Mg8Ag6Sn (space group R-3)
functional: r2SCAN meta-GGA
ε2^inter(0.5 eV): 129
ε2^inter(0.75 eV): 55
ε2^inter(1 eV): 32
ε2^inter(1.25 eV): 27
ε2^inter(1.5 eV): 20
ε2^inter(2 eV): 15

ZnAl7 (space group Fm-3m, #225)
functional: r2SCAN meta-GGA
C_abs/V of a small sphere in water (400–700 nm): 3.0 μm²/μm³
C_abs/V of a small sphere in water (700–1350 nm): 1.1 μm²/μm³